formula & symmetry & functional & result \\
\hline
NbMoFe4 & F-43m & r²SCAN & Nb 4d projected DOS at the Fermi level (states/eV per Nb atom) 0.74; Mo 4d projected DOS at the Fermi level (states/eV per Mo atom) 0.85; Fe 3d projected DOS at the Fermi level (states/eV per Fe atom) 0.52 \\
PaRu3 & Pm-3m, #221 & r²SCAN & Pa 6d projected DOS at the Fermi level (states/eV per Pa atom) 0.43; Pa 5f projected DOS at the Fermi level (states/eV per Pa atom) 0.42; Ru 4d projected DOS at the Fermi level (states/eV per Ru atom) 0.89 \\
V2PtGe & P4/mmm, #123 & r²SCAN & V 3d projected DOS at the Fermi level (states/eV per V atom) 0.67; Pt 5d projected DOS at the Fermi level (states/eV per Pt atom) 0.31; Ge 4s projected DOS at the Fermi level (states/eV per Ge atom) 0.005; Ge 4p projected DOS at the Fermi level (states/eV per Ge atom) 0.13 \\
Ge13Sb13Te32 & P1, #1 & r2SCAN+rVV10 & Ge 4s projected DOS at the Fermi level (states/eV per Ge atom) 0.014; Ge 4p projected DOS at the Fermi level (states/eV per Ge atom) 0.094; Sb 5s projected DOS at the Fermi level (states/eV per Sb atom) 0.010; Sb 5p projected DOS at the Fermi level (states/eV per Sb atom) 0.34; Te 5s projected DOS at the Fermi level (states/eV per Te atom) 0.019; Te 5p projected DOS at the Fermi level (states/eV per Te atom) 0.068 \\
Y4Ni3Cu & Pmm2, #25 & r²SCAN & Y 4d projected DOS at the Fermi level (states/eV per Y atom) 0.84; Ni 3d projected DOS at the Fermi level (states/eV per Ni atom) 0.33; Cu 3d projected DOS at the Fermi level (states/eV per Cu atom) 0.068 \\
VCo5Ir6 & Immm, #71 & r²SCAN & V 3d projected DOS at the Fermi level (states/eV per V atom) 0.59; Co 3d projected DOS at the Fermi level (states/eV per Co atom) 0.70; Ir 5d projected DOS at the Fermi level (states/eV per Ir atom) 0.70 \\
Y6CuAu5 & Cmmm, #65 & r²SCAN & Y 4d projected DOS at the Fermi level (states/eV per Y atom) 0.70; Cu 3d projected DOS at the Fermi level (states/eV per Cu atom) 0.10; Au 5d projected DOS at the Fermi level (states/eV per Au atom) 0.083 \\
LaAg2SnSe4 & P2/m, #10 & r2SCAN+rVV10 & Ag 4d projected DOS at the Fermi level (states/eV per Ag atom) 0.056; La 5d projected DOS at the Fermi level (states/eV per La atom) 0.12; La 4f projected DOS at the Fermi level (states/eV per La atom) 0.023; Sn 5s projected DOS at the Fermi level (states/eV per Sn atom) 0.31; Sn 5p projected DOS at the Fermi level (states/eV per Sn atom) 0.053; Se 4p projected DOS at the Fermi level (states/eV per Se atom) 0.19 \\
sigma-phase Nb2Al & - & r²SCAN & Nb 4d projected DOS at the Fermi level (states/eV per Nb atom) 0.77; Al 3p projected DOS at the Fermi level (states/eV per Al atom) 0.13 \\
MnRuSn4 & I4/mcm, #140 & r²SCAN & Mn 3d projected DOS at the Fermi level (states/eV per Mn atom) 0.11; Ru 4d projected DOS at the Fermi level (states/eV per Ru atom) 0.19; Sn 5s projected DOS at the Fermi level (states/eV per Sn atom) 0.031; Sn 5p projected DOS at the Fermi level (states/eV per Sn atom) 0.049 \\
BaZnSi & P-6m2, #187 & r²SCAN & Ba 5d projected DOS at the Fermi level (states/eV per Ba atom) 0.39; Zn 3d projected DOS at the Fermi level (states/eV per Zn atom) 0.003; Si 3p projected DOS at the Fermi level (states/eV per Si atom) 0.17 \\
Sc3Pt5 & Cmmm, #65 & r²SCAN & Sc 3d projected DOS at the Fermi level (states/eV per Sc atom) 0.49; Pt 5d projected DOS at the Fermi level (states/eV per Pt atom) 0.21 \\